{"compound": "cubic NTi", "space_group": "Fm-3m, #225", "system": "stretched equally in all directions within (110), thickness unconstrained", "method": "r2SCAN", "remark": "run without spin, though a magnetic state lies lower at the highest stress; past the first instability in r2SCAN", "average in-plane true stress at 10% biaxial strain [GPa]": 43.7, "average in-plane true stress at 12% biaxial strain [GPa]": 48.8, "average in-plane true stress at 14% biaxial strain [GPa]": 52.9, "average in-plane true stress at 16% biaxial strain [GPa]": 56.2, "average in-plane true stress at 18% biaxial strain [GPa]": 58.5, "average in-plane true stress at 20% biaxial strain [GPa]": 60.0}